{"compound": "CaNi₂Al₅", "space_group": "#71", "method": "DFT-r2SCAN", "enthalpy of formation [eV per atom]": -0.51}
{"compound": "ThCl₂F₂", "space_group": "#12", "method": "r²SCAN+rVV10", "K0 [GPa]": 51}
{"compound": "BeAl₂SeS₃", "space_group": "#46", "method": "DFT-PBE", "volumetric mass density [g/cm^3]": 3.24, "energy above the lowest-energy combination of other phases [meV/atom]": 49, "cohesive energy [eV per atom]": 4.17}
{"compound": "Cs₃NaBr₂", "space_group": "#164", "method": "r²SCAN+rVV10", "maximum local magnetic moment [μ_B]": 0.18, "μ_0M_s [T]": 0.00, "magnitude of the spin polarization at the Fermi level [%]": 0.0, "energy gain of the FM state over the most stable alternative spin configuration [meV per magnetic atom]": -21}
{"compound": "Ti₅P₃", "space_group": "#193", "method": "DFT-PBE", "enthalpy of formation [eV per atom]": -1.14}
{"compound": "Fe2Ga5", "space_group": "I4/mmm", "method": "DFT-r2SCAN", "magnetic moment per atom [Bohr magnetons per atom]": 0.73}
{"compound": "Cs₄SrCl₆", "space_group": "#167", "method": "PBEsol, quasi-harmonic to first order", "direction-averaged linear CTE at 300 K from PBEsol [ppm/°C]": 47.5, "GGA-PBEsol mean Grüneisen coefficient at 300 K": 1.75}
{"compound": "BiVO₄", "space_group": "#11", "method": "DFT-r2SCAN", "shear modulus of elasticity [GPa]": 27, "Young's modulus E [GPa]": 65}
{"compound": "Cu3BS3", "space_group": "Cmc21", "method": "r²SCANh", "calculated Eg [eV]": 2.03}
{"compound": "Co₄Be₃P", "space_group": "#123", "method": "PBEsol, harmonic", "minimum PBEsol ω_opt at Γ (< 0 if imaginary) [1/cm]": 199, "GGA-PBEsol frequency of the top Gamma-point phonon excluding the LO shift [1/cm]": 545, "lowest phonon frequency at cell-doubling q-points (PBEsol, negative if imaginary) [1/cm]": 136, "most negative phonon frequency (PBEsol, 0 if no imaginary modes) [1/cm]": 0, "PBEsol highest phonon frequency ω_max [1/cm]": 552, "mean vibrational frequency calculated with the PBEsol functional [1/cm]": 351}
{"compound": "TaMoO4", "space_group": "P-421m", "method": "a test of r²SCAN+U's magnetic order (no splitting calculated)", "average altermagnetic splitting ⟨ΔE⟩ from HSE06 [eV]": 0.000}
{"compound": "BiFe₃O₆", "space_group": "#146", "method": "r²SCAN+U", "maximum local magnetic moment [μ_B]": 3.98, "μ_0M_s [T]": 0.51, "energy gain of the FM state over the most stable alternative spin configuration [meV per magnetic atom]": -176}